DFT results

According to rev-vdW-DF2, BH<sub>2</sub>OH(a) → BHOH(a) + H(a) on the Mo(111) facet (remark: this method missed its lab check) has a forward barrier E<sub>a</sub>,fwd, referenced to the adsorbed reactant of 0.17 eV and a TS energy vs. gas-phase reactant of -1.74 eV.

According to RPBE//rev-vdW-DF2, the cleavage of SiH* to H* + Si* on Ru(0001) with a preadsorbed O adlayer of areal density 11.8 nm⁻² (1.02 nm² cell) (remark: the barrier may be too high, as the path starts above the reactants' lowest state) has a forward barrier E<sub>a</sub>,fwd, referenced to the adsorbed reactant of 0.71 eV, a transition-state energy relative to the separately adsorbed products of 0.22 eV and a ΔΔE_TS (covered − clean, each vs. gas phase) of 1.62 eV.